Simulation summary

Formula	Case	Functional	Remark	net spin polarization N↑ − N↓ in charge state 0 [μ_B]	d(O–O), shortest bond of the O atom, q = 0 [Å]	IAO-based partial atomic charge on O at total charge 0 [e]
O_i point defect near the interface of a-HfO2 on a-In3GaZn2O8	interface 2, 0.5 Å into a-In3GaZn2O8, bonds to 1 Hf + 1 O + 2 Zn (q = 0) and to 2 Hf + 1 Zn (q = -2)	HSE06	one site in one model	0.00	1.440	-0.58